Calculated properties

HSE06-D3(BJ)//r²SCAN+rVV10 gives the reaction Zr* + 4 F* → Zr vacancy + ZrF4(g) at a top Zr atom (originally bonded to 6 F) on (100) crystal plane of beta-phase ZrF₄, as a surface (surface unit cell of 1.54 nm²) (remark: not checked against measurements) a desorption energy of the etch product of 3.10 eV.
r²SCAN+rVV10 gives the reaction Zr(hfac)* + 3 F* → Zr vacancy + ZrF3(hfac)(g) at a top Zr atom (originally bonded to 6 F) on amorphous ZrF4 (1.39 nm² cell) (remark: not checked against measurements; one site of one small amorphous model) a desorption energy of the etch product of 3.18 eV.
rev-vdW-DF2//r²SCAN+rVV10 predicts that the reaction Ni* + 2 Cl* → NiCl2(g) at the added Ni atom (originally bonded to 4 Cl) on NiCl₂(101̄4) with one added NiCl₂ unit (surface unit cell of 1.44 nm²) (remark: not checked against measurements; its electronic state is in doubt) has a desorption energy of the etch product of 1.05 eV.
r²SCAN+rVV10 gives the reaction HfH4* → Hf vacancy + HfH4(g) at a top Hf atom (originally bonded to 4 O and 3 Cl) on chlorinated m-HfO₂(1̄11) with 9.2 Cl/nm² (surface unit cell of 1.31 nm²) (remark: not checked against measurements; includes the strain of a crowded layer; may include a rearrangement of the surface) a desorption energy of the etch product of 6.12 eV.
ωB97M-V//r²SCAN+rVV10 predicts that the reaction Al(OH)2* + F* → Al vacancy + AlF(OH)2(g) at a top Al atom (originally bonded to 3 O and 3 F) on fluorine-passivated α-Al₂O₃(0001) with 15.3 fluorine atoms per nm² (surface unit cell of 1.37 nm²) (remark: not checked against measurements) has a desorption energy of the etch product of 5.06 eV.
r²SCAN+rVV10 gives the reaction Ga(OH)3* → Ga vacancy + Ga(OH)3(g) at a top Ga atom (originally bonded to 3 F and 2 O) on fluorinated β-Ga2O3(010), with 11.6 F per nm² (1.37 nm² cell) (remark: not checked against measurements; a state may be metastable; the surface is metastable, as it has a lower form) a desorption energy of the etch product of 5.62 eV.
HSE06-D3(BJ)//r²SCAN+rVV10 predicts that the reaction Al(NMe2)* + 2 F* → Al vacancy + AlF2(NMe2)(g) at a top Al atom (originally bonded to 5 F) on α-AlF₃(011̄2) at the pentacoordinated surface site (surface unit cell of 1.92 nm²) (remark: not checked against measurements; a state may be metastable) has a desorption energy of the etch product of 4.84 eV.
ωB97M-V//r²SCAN+rVV10 predicts that the reaction Ga(CH3)2* + F* → Ga vacancy + GaF(CH3)2(g) at a top Ga atom (originally bonded to 6 F) on GaF₃ (011̄2) facet at its site of sixfold coordination (surface unit cell of 2.01 nm²) (remark: not checked against measurements; a state may be metastable) has a desorption energy of the etch product of 3.27 eV.
r²SCAN+rVV10 predicts that the reaction Zn(HCOO)2* → Zn vacancy + Zn(HCOO)2(g) at a top Zn atom (originally bonded to 4 F and 1 O) on fluorinated ZnO(101̄0) in the wurtzite structure, 11.9×10¹⁴ F/cm² (surface unit cell of 1.34 nm²) (remark: not checked against measurements; the surface is metastable, as it has a lower form) has a desorption energy of the etch product of 3.14 eV.
rev-vdW-DF2//r²SCAN+rVV10 predicts that the reaction Y(HCOO)* + 2 F* → Y vacancy + YF2(HCOO)(g) at a top Y atom (originally bonded to 8 F) on YF3(010) (1.66 nm² cell) (remark: not checked against measurements) has a desorption energy of the etch product of 5.28 eV.
ωB97M-V//r²SCAN+rVV10 gives the reaction Hf(C2H5)* + 3 F* → Hf vacancy + HfF3(C2H5)(g) at a top Hf atom (originally bonded to 6 F) on glassy HfF₄ (surface unit cell of 1.39 nm²) (remark: not checked against measurements; one site of one small amorphous model) a desorption energy of the etch product of 3.04 eV.
HSE06-D3(BJ)//r²SCAN+rVV10 gives the reaction Sn(HCOO)* + 3 F* → Sn vacancy + SnF3(HCOO)(g) at a top Sn atom (originally bonded to 6 F) on SnF4(001) (1.65 nm² cell) (remark: not checked against measurements) a desorption energy of the etch product of 3.76 eV.
ωB97M-V//r²SCAN+rVV10 gives the reaction Zr* + 4 F* → Zr vacancy + ZrF4(g) at a top Zr atom (originally bonded to already come out onto the surface, 6.4 Å from its site, and has 6 F) on fluorine-terminated m-ZrO₂(1̄11) with a F surface density of 18.0 nm⁻² (reconstructed surface, 1.33 nm² cell) (remark: not checked against measurements; the surface has many rebuilt forms, and lower ones may exist; the surface is metastable, as it has a lower form) a desorption energy of the etch product of 2.53 eV.
ωB97M-V//r²SCAN+rVV10 gives the reaction InCl3(py)* + 3 H* (on O) → In vacancy holding 3 H + InCl3(py)(g) (py = pyridine) at a top In atom (originally bonded to 5 O) on (111)-oriented bixbyite In₂O₃ with a clean surface (surface unit cell of 1.78 nm²) (remark: not checked against measurements; a state may be metastable; the last uptake includes an O atom's return to its site) a desorption energy of the etch product of 2.76 eV.
HSE06-D3(BJ)//r²SCAN+rVV10 predicts that the reaction AlI* + 2 F* → Al vacancy + AlF2I(g) at a top Al atom (originally bonded to 4 F and 2 O) on glassy AlOF (reconstructed surface, 1.39 nm² cell) (remark: not checked against measurements; one site of one small amorphous model) has a desorption energy of the etch product of 5.45 eV.